Calculated properties

Q: What does DFT-PBEsol give for Ga₂La (P6/mmm)?
A: The density of states within about 0.2 eV of the Fermi energy is 0.554 states/eV per atom and the average Fermi velocity is 4.563 10⁵ m/s.

Task: estimate the DFT-PBE result for SnGeSi (Imm2) (remark: doubtful).
Answer: density of states within about 0.2 eV of the Fermi energy 0.092 states/eV per atom

Q: What does PW91 give for Sn (Fm-3m) (uniaxially strained by -1.2% along [111])?
A: The density of states within about 0.2 eV of the Fermi energy is 0.529 states/eV per atom and the average Fermi velocity is 14.91 10⁵ m/s.

Task: estimate the RPBE result for AgAu2Sn (F-43m).
Answer: density of states within about 0.2 eV of the Fermi energy 0.279 states/eV per atom and average Fermi velocity 9.493 10⁵ m/s

Task: estimate the rVV10 result for NiCoRuSi₆ (I4mm) (external pressure of 6 GPa).
Answer: density of states within about 0.2 eV of the Fermi energy 0.361 states/eV per atom

Q: What does DFT-PBE give for Al₄NiRhRu₂ (R-3m) (uniaxially strained by -1% along [0001])?
A: The density of states within about 0.2 eV of the Fermi energy is 0.192 states/eV per atom, the E(ε) − E(0) is 1.243 meV atom⁻¹ and the uniaxial tensile stress (negative in compression) is -3.104 GPa.

Q: What does DFT (LDA) give for AlCu (P3m1) (with the lattice vectors of AgAl)?
A: The density of states within about 0.2 eV of the Fermi energy is 0.361 states/eV per atom.

Task: estimate the DFT-r2SCAN result for Nb₄ZrHf (F-43m).
Answer: density of states within about 0.2 eV of the Fermi energy 1.692 states/eV per atom